{"formula": "gallium(III) telluride (Ga2Te3)", "sg": "Cc, No. 9", "case": "gallium-site silicon", "xc": "derived from HSE06, and from the study of a defect (r2SCAN+rVV10, against HSE06's band edges)", "ionized Si defect formation energy at E_F = E_CBM [eV]": 1.53}
{"formula": "LuLi3O3", "sg": "P2_1/m, No. 11", "xc": "HSE06 hybrid DFT", "theoretical E_g (direct) [eV]": 6.27, "bandgap calculated with spin–orbit coupling (SOC) [eV]": 6.24}
{"formula": "HfRaN2", "sg": "Pna2_1, No. 33", "case": "neutral nitrogen monovacancy, under nitrogen-rich conditions", "xc": "r2SCAN meta-GGA", "formation energy E_f [eV]": 4.1}
{"formula": "Pt12FeMg3", "sg": "P4/mmm, No. 123", "xc": "r2SCAN meta-GGA", "enthalpy of formation [eV atom⁻¹]": -0.5}